Computed values

RPBE gives Cl segregants at the asymmetric 52.2° Σ75 (3 -4 0)/(2 -11 10) grain boundary in fcc Ir (putative ground state, 3.61 solutes/nm²) (remark: not checked against measurements; the solute changed the boundary's structure; a lower structure may exist) a segregation energy from its most stable site in bulk Ir (negative if bound) (mean per solute atom) of -3.51 eV.